{"compound": "ScPtGaAl", "system": "thin film exposing the (110) face, thickness: approx. 12 Å, indexing: ordered cell, substitution: Lu for outermost Sc", "method": "rev-vdW-DF2", "vacuum work function [eV]": 3.3}
{"compound": "Ti6RuFe (100) surface", "space_group": "I4/mmm", "system": "4.2 Å thick layer", "method": "HSE06 hybrid DFT", "vacuum work function [eV]": 4.1}
{"compound": "RuNi5 (001) surface", "space_group": "Pmmn", "system": "10.0 Å thick layer", "method": "r2SCAN+rVV10", "vacuum work function [eV]": 4.3}
{"compound": "MgSc2Au4In", "system": "thin film exposing the (11-20) face, parent-cubic {110} orientation, thickness of about 12 Å, with replacement of the outermost indium by tin", "method": "HSEsol", "vacuum work function [eV]": 4.1}
{"compound": "Be2Re", "system": "thin film exposing the (10-10) face, approximately 11 Å thick, with Ga on the outermost Be sites", "method": "MS-PBEl", "vacuum work function [eV]": 4.4}
{"compound": "MnPt5Ni6 (010) surface", "space_group": "Cmmm", "system": "11.2 Å thick layer", "method": "r2SCAN meta-GGA", "remark": "doubtful", "vacuum work function [eV]": 5.1}
{"compound": "Ta5Mo4Co (110) surface", "space_group": "P4/mmm", "system": "9.0 Å thick layer", "method": "DFT (PBEsol)", "vacuum work function [eV]": 4.7}
{"compound": "Ta2Nb2CN (11-20) surface", "space_group": "P3m1", "system": "7.8 Å thick layer", "method": "HSE06 hybrid DFT", "vacuum work function [eV]": 3.4}
{"compound": "Sr3Cu4Al2 (110) surface", "space_group": "C2/m", "system": "16.0 Å thick layer", "method": "r2SCAN meta-GGA", "vacuum work function [eV]": 2.9}
{"compound": "La6GeSe5 (010) surface", "space_group": "C2/m", "system": "19.3 Å thick layer", "method": "r2SCAN+SOC", "vacuum work function [eV]": 2.3}
{"compound": "Pt5Ni (10-10) surface", "space_group": "P-62m", "system": "12.2 Å thick layer", "method": "r2SCAN meta-GGA", "remark": "doubtful", "vacuum work function [eV]": 5.2}
{"compound": "BaNiSn (001) surface", "space_group": "P213", "system": "10.3 Å thick layer", "method": "r2SCAN meta-GGA", "vacuum work function [eV]": 3.0}
{"compound": "TaPtS2Se2", "space_group": "Cm", "system": "nanosheet, thickness 1 layer", "method": "BEEF-vdW", "remark": "doubtful", "vacuum work function [eV]": 5.1}
{"compound": "MgNi4Ga3", "space_group": "R-3m", "system": "(10-10) surface, 3.6 Å film", "method": "r2SCAN+rVV10", "vacuum work function [eV]": 4.0}
{"compound": "Ta3Nb8 (001) surface", "space_group": "C2/m", "system": "6.2 Å thick layer", "method": "r2SCAN+SOC", "vacuum work function [eV]": 3.7}
{"compound": "Ni3Fe", "space_group": "R-3m", "system": "(11-20) surface, 7.4 Å film", "method": "DFT (PBEsol)", "vacuum work function [eV]": 4.5}